Simulation summary

rhombohedral perovskite LAO, niobium replacing aluminum (Nb_Al) by DD-RSH-CAM → Nb–O nearest-neighbour bond length for charge +2 1.94 Å, off-centre displacement of the Nb atom at charge +2 0.00 Å, Nb–O nearest-neighbour bond length for charge +1 1.99 Å, off-centre displacement of the Nb atom at charge +1 0.00 Å, Nb–O nearest-neighbour bond length for charge 0 2.03 Å, off-centre displacement of the Nb atom at charge 0 0.00 Å